Calculations on a free-standing (100) slab, 0.24 nm thick, of PtAl [P2₁3] (2-atomic-layer slab, Al/Pt termination on both sides, each cleaved 0.92 Å above the next Al/Pt layer, in-plane current along the more conductive <100> direction at 300 K) with r²SCAN (remark: not checked against measurements) yield a conductance per unit width in the ballistic limit (Fermi energy shifted by -0.2 eV) of 3.94 G₀/nm, a conductance per unit width in the ballistic limit (Fermi energy shifted by -0.1 eV) of 4.01 G₀/nm, a conductance per unit width in the ballistic limit (Fermi energy shifted by +0.1 eV) of 4.13 G₀/nm and a conductance per unit width in the ballistic limit (Fermi energy shifted by +0.2 eV) of 4.17 G₀/nm.